interstitial O in amorphous Ga2O3, at a site where it rests at charge 0 as a peroxide ion, with O bonded to Ga at 1.92 Å, Ga at 2.08 Å, and O bonded to Ga at 1.89 Å, Ga at 2.10 Å, Fermi level at the conduction band minimum, against ½O2
functional: HISS
remark: a learned potential made the glass; not checked against measurements, and a related check on crystals missed; a single hole may be bound too weakly; one site in one model
formation energy (charge -1): -0.50 eV

(001)-oriented SnF4 surface, top Sn atom (originally bonded to 6 F) carrying 4 CH3 (the surface has 4 F fewer), surface unit cell of 1.65 nm²
functional: r²SCAN+rVV10
remark: a state is an ion pair, not a neutral adsorbed molecule; a state may be metastable
Bader charge of the Sn atom: 1.62 e
total Bader charge of the ligands: -0.98 e
outward displacement of the Sn atom: 3.01 Å
number of the Sn atom's remaining bonds to the surface: 0.0

clean (110) facet of Mo, reaction Ru(tmm)(CO)3 → C7H5O3Ru* + H* (by C-H scission; Ru(tmm)(CO)3 = tricarbonyl(trimethylenemethane)ruthenium) at a full inhibitor layer of bis(dimethylamino)dimethylsilane (bound by SiMe2(NMe2)2 → SiC6H17N2* + ½ H2; 2.0 per nm²), 1.54 nm² surface unit cell
functional: rev-vdW-DF2//r²SCAN+rVV10
remark: not checked against measurements; an unconfirmed saddle; the inhibitors move aside, over an unknown barrier
transition-state energy (relative to the separated reactants): -0.28 eV
shift of the transition-state energy by the inhibitor (inhibited less uninhibited surface, each at its best site): 4.33 eV

vanadium–arsenic neutral-atom pair in isolation, spin-polarized (unrestricted), lowest state found
functional: scalar-relativistic ωB97M-V
remark: unlike r2SCAN's
net number of unpaired spins (1.5 Å apart): 2

diamond (carbon), Ni interstitial migration, path: the lowest for long-range travel, charge 0
functional: DFT (r2SCAN)
remark: this method missed its lab check
migration barrier at a hydrostatic volume change of -1.5%: 0.352 eV
migration barrier at a hydrostatic volume change of +1.5%: 0.481 eV
migration barrier at -2% biaxial strain in the (001) plane in the most favourable orientation: 0.252 eV
migration barrier at +2% biaxial strain in the (001) plane in the most favourable orientation: 0.556 eV
migration barrier at -1% strain under uniaxial stress along [110] in the most favourable orientation: 0.318 eV
migration barrier at +1% strain under uniaxial stress along [110] in the most favourable orientation: 0.381 eV

polar orthorhombic Hf0.5Zr0.5O2 (space group Pca2₁), stress-free, single Hf16Zr16O64 special quasirandom structure, lowest-barrier path found without constraints for polarization reversal in 32 formula units
functional: r²SCAN+rVV10
remark: not checked against measurements
switching barrier: 56.8 meV per formula unit

a-InGaZnO4 (low density, 5.24 g/cc), O atom (bonded to 2 Ga and 1 Zn; 3.70 Å from the defect) at interstitial H (charge -1; as a hydroxyl; nearest metals Zn at 2.6 Å, In at 2.7 Å, In at 2.7 Å, Ga at 3.0 Å and Ga at 3.3 Å)
functional: DFT (r2SCAN)
remark: not checked against measurements; a learned potential made the glass; metals trap two of the electrons, and in HSE06 such forms are almost never as stable as charge +1; includes a lasting rearrangement of the glass; without the cell's charged background, about 0.2 eV higher per unit of positive charge; with the core hole its sign may differ
initial-state O 1s binding-energy shift (relative to its element's mean in the defect-free film): 0.18 eV
initial-state O 1s binding-energy shift (relative to the same atom without the defect): 0.18 eV

low quartz (silica), N replacing O paired with Ga replacing Si, charge 0, spin 1, about C1 symmetry, nucleus: O with 2 Si at 1.59 to 1.62 Å, 2.67 Å from the atom with the most spin
functional: r²SCAN on HSE06 geometries
quadrupole coupling eQVzz/h of ¹⁷O: -4.95 MHz
net spin on the atom (in its Voronoi cell): 0.044 electrons

the gas-phase dissociative electron attachment e⁻ + MoO2MeCl → MoO2Me + Cl⁻
functional: r²SCAN-D4//ωB97X-D3(BJ)
remark: not checked against measurements
thermochemical threshold energy at 0 K: 1.07 eV

the gas-phase reaction Sb(NHMe)3 → SbH(NHMe)2 + HN=CH2
functional: transition-state theory on ωB97M-V//PBE0-D3(BJ)
remark: not checked against measurements
log10 of the high-pressure rate constant in s⁻¹ (200 °C): -10.2
log10 of the high-pressure rate constant in s⁻¹ (300 °C): -6.1
log10 of the high-pressure rate constant in s⁻¹ (400 °C): -3.2

wurtzite GaN co-doped with Zn (8.33% of cation sites) and Si (8.33% of cation sites), (0001) thin film under 0% biaxial strain, one quasirandom Ga40Zn4Si4N48 supercell, monodomain state
functional: DFT (r2SCAN)
remark: not checked against measurements
elastic constant C11: 357 GPa
elastic constant C12: 132 GPa
elastic constant C13: 96 GPa
elastic constant C33: 390 GPa
elastic constant C44: 96 GPa

free-standing HfO2 slab (parent phase: antipolar orthorhombic Pbca, orientation: (211), cation layers: 5), 8 adsorbed H2O per face per 89 Å² surface unit cell, indices based on a 10.0 × 5.2 × 5.0 Å unit cell
functional: LDA on r²SCAN+rVV10 geometries
remark: not checked against measurements
energy relative to the bulk monoclinic (P21/c) phase and free H2O at 0 K: -172.1 meV per cation
energy of the crystal that it was cut from relative to the bulk monoclinic (P21/c) phase: 28.9 meV per cation